Computed values

| formula | space group | theory | formation energy per atom [eV atom⁻¹] | experiment |
|---|---|---|---|---|
| Be1 Mg1 N4 Si2 | Pc | r2SCAN | -1.34 | - |
| Ge5Si | Cmc21 | r2SCAN | 0.02 | - |
| Tl2TiF6 | R-3m | HSE06 | -2.88 | - |
| NdCoSi | P4/nmm | r²SCAN+rVV10 | -0.66 | - |
| Ag3 In2 O12 P3 | C2/c | r²SCAN+rVV10 | -1.89 | - |
| Bi1 N1 O4 | Aem2 | r²SCAN+rVV10 | -0.77 | - |
| O5 Pa1 V1 | P2₁/c | r2SCAN | -3.20 | - |
| Ba2 O13 Ti6 | C2/m | r²SCAN+U+rVV10 | -3.35 | - |
| Cs1 Hf4 Si10 Te2 Ti2 | Pmm2 | r²SCAN+rVV10 | -0.68 | - |
| Hf1 Pd1 S2 | P2₁/m | r2SCAN | -1.26 | - |
| Bi1 S2 Sb1 Te1 | Pnma | r²SCAN+D4 | -0.28 | - |
| Zr5C4 | C2/m | r2SCAN | -0.95 | - |
| Be1 Cr1 O4 | I-4 | r²SCAN+rVV10 | -2.12 | - |
| Hg1 O1 | Pnma | HSE06 | -0.28 | formation enthalpy = -21.4 kcal/mol (298 K) |
| Li5Be2Mo8Si12B2N32 | C2/m | r²SCAN+rVV10 | -1.12 | - |
| Ge1 Hg1 Mg1 Te4 | I-4 | r²SCAN+rVV10 | -0.34 | - |